Calculated properties

Formula & System & Functional & Remark & Energy barrier for the surface reaction from the adsorbed initial state [eV] & TS energy shift, covered minus clean surface, gas-referenced [eV] \\
\hline
surface reaction Ir(CH$_{2}$CHCH$_{2}$)$_{3}$_ads → Ir(CH$_{2}$CHCH$_{2}$)$_{2}$(CH$_{2}$CCH$_{2}$)_ads + H_ads on Ir(211) with 5.5 × 10¹⁴ cm⁻² of preadsorbed H & 1.82 nm² cell & rev-vdW-DF2 & this method missed its lab check on clean surfaces' barriers & 0.68 & 1.36 \\